We ran DFT-HSE06 on yttrium substituting for lanthanum in hexagonal lanthanum(III) oxide (net spin moment: 0 μB for charge 0, 1 μB for charge -1) and found that its generalised configuration coordinate offset ΔQ between the 0 and -1 charge states is 3.48 amu^½ Å and its max. atomic displacement, 0/-1 is 0.20 angstrom.
When a vacancy of O in alpha-Al2O3 in R-3c (net spin 1 μB at charge -1 and 0 μB at charge -2) is calculated with DFT-r2SCAN (remark: one charge is never the lowest (negative U); one charge would lose its carrier to a band), the generalised configuration coordinate offset ΔQ between the -1 and -2 charge states is 2.07 amu^½ Å and the max. atomic displacement, -1/-2 is 0.26 angstrom.
We ran DD-r2SCAN on a missing nitrogen atom paired with tin substituting for gallium in wurtzite gallium(III) nitride (net spin moment: 1 μB for charge +1, 0 μB for charge 0) and found that its generalised configuration coordinate offset ΔQ between the +1 and 0 charge states is 3.71 amu^½ Å and its max. atomic displacement, +1/0 is 0.25 angstrom.
When platinum substituting for silicon in 4H-silicon carbide (h configuration on the Si sublattice, M(q = 0) = 2 μ_B, M(q = -1) = 3 μ_B) is calculated with DD-r2SCAN (remark: the spin is unsure), the generalised configuration coordinate offset ΔQ between the 0 and -1 charge states is 0.68 amu^½ Å and the max. atomic displacement, 0/-1 is 0.07 angstrom.